Computed values

With PBEsol, we obtain for the (0 0 1) face of Pd5Ag2 (C2/c) (d_slab = 3.6 Å) a N(E) within ~0.2 eV of E_F of 1.535 states/eV per atom. With r2SCAN, we obtain for a neutral P vacancy in In4N3P (P3m1) (cell size N_atoms = 32) a mean outward NN displacement Δr around the defect of -0.114 Å and a maximum host-atom displacement of 0.338 Å.